Y2Si2O7 glass, one H2O molecule, at one cell's bottleneck, in a ring of 3 Y, 3 Si and 6 O atoms, centred 1.95 Å from the nearest atom of the undisturbed glass, closest contact H to O 1.47 Å
functional: rev-vdW-DF2 on r²SCAN+rVV10 geometries
remark: not checked against measurements; a learned potential made the glass; for the intact gas, which may also react with the glass; a lower path may be missing
barrier to permeation (highest point of the easiest path through the glass, relative to the free gas): 1.13 eV
barrier to diffusion (highest point of the easiest path through the glass, relative to the lowest site): 2.31 eV

CaF2 (space group Fm-3m), vacancy of Ca next to interstitial F, in its lowest form at each charge
functional: DFT-r2SCAN
remark: not checked against measurements
relaxation volume (charge 0): 10.2 Å³

GaN(10-10), with one F on each top Ga and one H on each top N, Si atom (in C3H9Si; bonded to 3 C, and to F of the surface) of reacted SiMe3Cl (split into C3H9FSi (with F from the slab, with no bond to the surface) and Cl (on Ga)), coverage 1.01 per nm²
functional: HSE06 ΔSCF on r²SCAN+rVV10 geometries
remark: its lab check passed, but had no case like this; other products may be lower
core-level Si 2p3/2 binding energy (from the vacuum level of the adsorbate-free surface, calibrated to one measured line): 107.07 eV

low-density a-InGaZnO4 (ρ = 5.53 g/cm³), O atom (bonded to 2 In and 1 Zn; 2.96 Å from the defect) at an O vacancy with one H 2.5 Å away (charge -1; as H on metal; the missing O was bonded to 4 In; the metals nearest to the vacant site are In at 1.9 Å, In at 2.0 Å, In at 2.5 Å, In at 2.7 Å and Ga at 3.6 Å)
functional: HSE06 on r²SCAN geometries
remark: such values missed their lab check; a learned potential made the glass; metals trap two of the electrons, and in HSE06 such forms are almost never as stable as charge +1; includes a lasting rearrangement of the glass
quadrupole coupling C_Q of ¹⁷O: 5.39 MHz